HSE06 hybrid DFT gives neutral interstitial O in MgCu6O8 (space group Fm-3m, No. 225) (vs. pure elements, 30 atoms/cell) (remark: doubtful: it includes the strain energy of another functional's geometry) a formation energy of 1.76 eV.
PET-OMAD-S (machine-learned potential) gives a neutral Se-on-Sn antisite (next to 4 Se) in ZrSnSe2S2 (space group P-4) (24-atom cell, from the pure elements) a formation energy of 2.19 eV.